First-principles data

cubic Ti4GaS8 (F-43m), (001) face, d_slab = 14.8 Å
functional: MS-B86bl
electron work function: 4.5 eV

orthorhombic Ag2HgSiS4 (Pmn21), Sb(Hg), 1 of 4 replaced
functional: r²SCAN
total magnetization of the cell: 1 Bohr magnetons
maximum spin magnetic moment on a single atom: 0.297 Bohr magnetons